Crystal, Space group, Method, Plasma frequency ω_p [eV], Root-mean-square Fermi velocity [×10⁵ m/s], Product of electrical resistivity ρ and carrier mean free path λ [×10⁻¹⁶ Ω m²], min. plasma freq. [eV], Maximum plasma frequency [eV], Best-axis ρλ [×10⁻¹⁶ Ω m²]
Sc2Fe3Co, P63/mmc, r²SCAN, 2.93, 3.62, 24.5, 2.88, 3.02, 21.1